First-principles data

oxygen vacancy in amorphous mixed Ga–Zn oxide, metal ratio Ga:Zn = 5:1 | DD-PBE0 (remark: a learned potential made the glass; not checked against measurements; in r2SCAN it would probably ionise first at most sites; a larger cell would probably lower r2SCAN's barrier at most sites) | σ over sites of the lowest single-hop barrier for vacancy migration, charge 0 0.55 eV
an O vacancy holding two H in amorphous In-Ga oxide (In:Ga = 1:5) | HSE06 (relaxed in HSE06) (remark: a learned potential made the glass; not checked against measurements) | standard deviation of the minimum single-jump activation energy across sites (H hopping among metals, charge 0) 0.38 eV | site-to-site standard deviation of the lowest single-hop barrier from two metal-bound H atoms to one metal-bound H and a hydroxyl group in charge state 0 0.37 eV | std. dev. over sites of the lowest activation energy Ea for forming H2 from two metal–hydrogen bonds in one step (charge 0) 0.28 eV
vacant O site in amorphous In–Ga–Zn oxide (In:Ga:Zn = 2:3:1) | HSE06 (remark: a learned potential made the glass; not checked against measurements) | σ over sites of the lowest single-hop barrier for vacancy migration, charge +2 0.48 eV
vacant O site in amorphous In–Ga–Zn oxide (In:Ga:Zn = 2:1:1) | HSE06 (relaxed in HSE06) (remark: a learned potential made the glass; not checked against measurements) | σ over sites of the lowest single-hop barrier for vacancy migration, charge +2 0.27 eV
H_O in a-InZnO (In:Zn = 1:2) | DD-PBE0 (remark: a learned potential made the glass; not checked against measurements; in r2SCAN it would probably ionise first at some sites) | σ_sites of the minimum single-hop barrier for H moving from a metal to a hydroxyl, q = +1 0.47 eV | standard deviation of the minimum single-jump activation energy across sites (H hopping among metals, charge +1) 0.70 eV
interstitial H in amorphous In-Ga-Zn-O with an In:Ga:Zn atomic ratio of 1:2:1 | HSE06 (relaxed in HSE06) (remark: a learned potential made the glass; not checked against measurements; only 14 of 32 sites gave a value; in r2SCAN it would probably ionise first at some sites; a larger cell would probably lower r2SCAN's barrier at some sites) | σ_sites of the minimum single-hop barrier for H moving from a metal to a hydroxyl, q = -1 0.33 eV
interstitial H in amorphous In-Ga-Zn-O with an In:Ga:Zn atomic ratio of 10:1:1 | r2SCAN (remark: a learned potential made the glass; not checked against measurements; in r2SCAN it would probably ionise first at some sites) | standard deviation of the minimum single-jump activation energy across sites (H hopping among metals, charge -1) 0.44 eV
oxygen vacancy in amorphous mixed Ga–Zn oxide, metal ratio Ga:Zn = 1:2 | DD-PBE0 (remark: a learned potential made the glass; not checked against measurements) | σ over sites of the lowest single-hop barrier for vacancy migration, charge +2 0.35 eV
O vacancy filled by one H in amorphous Ga2O3 | HSE06 (remark: a learned potential made the glass; not checked against measurements) | σ_sites of the minimum single-hop barrier for H moving from a metal to a hydroxyl, q = +1 0.34 eV | standard deviation of the minimum single-jump activation energy across sites (H hopping among metals, charge +1) 0.59 eV
hydrogen interstitial (H_i) in amorphous In-Ga oxide with In:Ga = 1:2 | DD-PBE0 (remark: a learned potential made the glass; not checked against measurements) | σ_sites of the minimum single-hop proton hopping barrier to another O, q = +1 0.36 eV
an O vacancy holding one H in amorphous Ga-Zn oxide (Ga:Zn = 1:5) | HSE06 (relaxed in HSE06) (remark: a learned potential made the glass; not checked against measurements) | σ_sites of the minimum single-hop barrier for H moving from a metal to a hydroxyl, q = +1 0.25 eV | standard deviation of the minimum single-jump activation energy across sites (H hopping among metals, charge +1) 0.62 eV
oxygen vacancy in amorphous mixed In–Zn oxide, metal ratio In:Zn = 2:1 | DD-PBE0 (remark: a learned potential made the glass; not checked against measurements) | σ over sites of the lowest single-hop barrier for vacancy migration, charge +2 0.26 eV
interstitial H in amorphous In-Zn oxide (In:Zn = 1:3) | HSE06 (relaxed in HSE06) (remark: a learned potential made the glass; not checked against measurements; in r2SCAN it would probably ionise first at some sites; a larger cell would probably lower r2SCAN's barrier at some sites) | standard deviation of the minimum single-jump activation energy across sites (H hopping among metals, charge -1) 0.36 eV
an O vacancy holding two H in amorphous In-Ga-Zn oxide (In:Ga:Zn = 2:1:2) | DD-PBE0 (remark: a learned potential made the glass; not checked against measurements; a larger cell would probably lower r2SCAN's barrier at some sites) | site-to-site standard deviation of the lowest single-hop barrier from two metal-bound H atoms to one metal-bound H and a hydroxyl group in charge state 0 0.36 eV | std. dev. over sites of the lowest activation energy Ea for forming H2 from two metal–hydrogen bonds in one step (charge 0) 0.41 eV
H_O in a-InZnO (In:Zn = 1:5) | HISS (remark: a learned potential made the glass; not checked against measurements) | standard deviation of the minimum single-jump activation energy across sites (H hopping among metals, charge +1) 0.64 eV
two H on one O site, (2H)_O, in amorphous InGaZnO4 with a low density of 5.24 g/cm³ | HSE06 (remark: a learned potential made the glass; not checked against measurements) | standard deviation of the minimum single-jump activation energy across sites (H hopping among metals, charge 0) 0.37 eV | site-to-site standard deviation of the lowest single-hop barrier from two metal-bound H atoms to one metal-bound H and a hydroxyl group in charge state 0 0.34 eV | std. dev. over sites of the lowest activation energy Ea for forming H2 from two metal–hydrogen bonds in one step (charge 0) 0.30 eV